DFT results

Compound	Space group	Theory	Remark	Result	lab value
Ba$_{3}$In$_{2}$Si$_{3}$	Cmcm	r2SCAN meta-GGA	metallic, and in good metals electrons carry most of the heat	Pugh's ratio B/G 1.55; longitudinal sound velocity 3.56 km/s; transverse wave speed c$_{T}$ 2.10 km/s; average sound velocity 2.32 km/s; θ$_{Debye}$ 222 K; minimum lattice thermal conductivity 0.44 W m-1 K-1	-
Cs$_{2}$TlCeF$_{6}$	Fm$\bar{3}$m	r2SCAN+U	-	abs(m$_{spin}$) on Ce (SOC) 0.92 μ_B; total spin moment (SOC included) 0.99 μB per formula unit	-
Ir3PdSn4	P2/m	r2SCAN meta-GGA	-	small-sphere absorption in water over the 400–700 nm range 19 μm²/μm³; small-sphere absorption in water over the 700–1350 nm range 6.8 μm²/μm³	-
KSbCl$_{4}$	C2/c	r2SCAN+rVV10	-	average partial charge on potassium by Bader partitioning 0.87 e; average partial charge on antimony by Bader partitioning 1.64 e; average partial charge on chlorine by Bader partitioning -0.63 e	-
PdBi	Cmc2$_{1}$	r2SCAN meta-GGA	-	mass per unit volume 12.2 g cm⁻³	PdBi (sobolevskite, P63/mmc): density = 11.88 g/cm³ (X-ray density)
Sr$_{4}$PtI$_{4}$	C2/m	r2SCAN+rVV10	-	density of states at the Fermi level with spin-orbit coupling 0.28 per eV per atom	-
β-glycine (C$_{2}$H$_{5}$O$_{2}$N)	-	r2SCAN+rVV10	-	electron effective mass at 3° from the normal to the ab plane 2.1 m_0; electron mass parallel to the b-axis 5.2 m_0; conduction-band effective mass at 3° from the a axis 7.7 m_0	-
Y$_{8}$Au$_{3}$Te$_{4}$Se	R$\bar{3}$m	r2SCAN+rVV10	-	maximum ρλ over the transport axes 35.6 ×10⁻¹⁶ Ω m²	-
Rb$_{2}$MoOF$_{5}$	I4mm	r2SCAN+U	-	magnitude of e²qQ/h at the Mo site 1.37 MHz; highest NQR transition frequency for Mo 0.412 MHz; zz component of the O electric-field-gradient tensor in its principal axis system -5.80 ×10²¹ V/m²; EFG asymmetry (O) 0.00; magnitude of e²qQ/h at the O site 3.59 MHz; highest NQR transition frequency for O 1.08 MHz	-
Na$_{2}$SbAsTe$_{4}$	P2/m	HSE06 hybrid DFT	-	calculated energy band gap 0.9 eV	-
Ca$_{2}$Au$_{7}$Zn$_{2}$	C2/m	r2SCAN meta-GGA	-	occupation n_5d per Au atom 9.8; E$_{F}$-referenced center of mass of the occupied Au 5d partial DOS -4.64 eV; occupation n_3d per Zn atom 10; E$_{F}$-referenced center of mass of the occupied Zn 3d partial DOS -7.58 eV	-
K$_{2}$Sc$_{2}$Bi$_{2}$S	I4/mmm	HSE06 hybrid DFT	-	calculated electronic band gap E$_{g}$ with SOC included 0.00 eV	-